Calculated properties

Tm3In in Pm-3m by r2SCAN (remark: 4f moments left out) → maximum local magnetic moment 0.32 μB, magnetisation μ0M 0.16 T, absolute spin polarisation at the Fermi level 48 %, ferromagnetic stabilization energy relative to the lowest competing magnetic order 10 meV per magnetic atom
BaCd2Sb2 in I4/mmm by r2SCAN+rVV10 → computed band-gap energy 0.00 eV
As3SeS5I in P-1 by r2SCAN+D4 → ΔEf -0.05 eV atom⁻¹
LuTaN2 in Fm-3m by r2SCAN → maximum local magnetic moment 0.71 μB, magnetisation μ0M 0.00 T, ferromagnetic stabilization energy relative to the lowest competing magnetic order -142 meV per magnetic atom